Computed values

1. RuOI2 [Immm]: rVV10 (remark: without LO-TO splitting) highest Γ-point phonon frequency 686 cm⁻¹
2. ordered Hg₀.₅Zn₀.₅Se₀.₅Te₀.₅ [#9]: r2SCAN meta-GGA directionally averaged hole effective mass (harmonic mean) 0.103 m_e, Hill shear modulus 19.76 GPa, Young's modulus E in the Hill approximation 52.40 GPa, isotropic Poisson ratio (VRH) 0.326, longitudinal acoustic velocity (polycrystalline average) 3.347 km/s